{"formula": "the reaction Ir(MeCp)(chd)* → Ir(cyclo[CH2CHCHCHCHCH])(MeCp)* + H* on Ir(211) precovered with 7.7 O per nm²", "case": "1.82 nm² cell, chd: 1,3-cyclohexadiene", "xc": "r²SCAN+rVV10//rev-vdW-DF2", "remark": "the same calculation in rev-vdW-DF2 missed its lab check on clean surfaces' barriers; the barrier may be far too high, as the path may not begin at the reactant's lowest pose; it binds differently on the clean surface; the clean surface's value is doubtful", "ΔE_TS relative to the clean surface (gas-phase reference for both) [eV]": 2.34}
{"formula": "reaction Ru(dmpd)* → Ru* + dmpd* on Ru(10-15) precovered with 13.3 O per nm²", "case": "1.35 nm² cell, dmpd: 2,4-dimethylpentadienyl", "xc": "rev-vdW-DF2", "remark": "this method missed its lab check on clean surfaces' barriers; the surface itself rearranges; the layer rearranges into a higher form than its reference, and a lower one may exist; the search may have missed a lower arrangement of the layer; the clean surface was searched harder than the layer; only an estimate, as no saddle converged; it binds differently on the clean surface; the clean surface's value is doubtful", "ΔE_TS relative to the clean surface (gas-phase reference for both) [eV]": 4.92}
{"formula": "HCOOH* → COOH* + H* over Mo(110) carrying 1.1 PhMe/nm²", "case": "1.75 nm² of surface per periodic cell", "xc": "RPBE//rev-vdW-DF2", "remark": "the barrier may be too high, as the path starts above the reactants' lowest state; the clean surface's cell may differ in width", "ΔE_TS relative to the clean surface (gas-phase reference for both) [eV]": -0.02}
{"formula": "surface reaction O₂(a) → 2 O(a) on rhodium (111) precovered with 1.9 MeCp per square nanometre", "case": "1.57 nm² of surface per periodic cell", "xc": "RPBE//rev-vdW-DF2", "remark": "the clean surface's value is doubtful; the clean surface's cell may differ in width", "ΔE_TS relative to the clean surface (gas-phase reference for both) [eV]": -0.13}
{"formula": "splitting of surface-bound MoF₆ into adsorbed MoF₅ and one fluorine adatom on the silicon-terminated (110) face of Mo₃Si precovered with 5.2 iodine atoms per square nanometer", "case": "1.35 nm² of surface per periodic cell", "xc": "rev-vdW-DF2", "remark": "this method missed its lab check on clean surfaces' barriers; it binds differently on the clean surface", "ΔE_TS relative to the clean surface (gas-phase reference for both) [eV]": 0.21}
{"formula": "elementary step SiH₃N(CH₃)₂* → SiH₂N(CH₃)₂* + H* on the Si termination of tetragonal MoSi₂(112) at 5.6 nm⁻² I precoverage", "case": "1.24 nm² of surface per periodic cell", "xc": "r²SCAN+rVV10//rev-vdW-DF2", "remark": "the same calculation in rev-vdW-DF2 missed its lab check on clean surfaces' barriers; the surface itself rearranges; the layer rearranges into a higher form than its reference, and a lower one may exist; the search may have missed a lower arrangement of the layer; it binds differently on the clean surface", "ΔE_TS relative to the clean surface (gas-phase reference for both) [eV]": 0.98}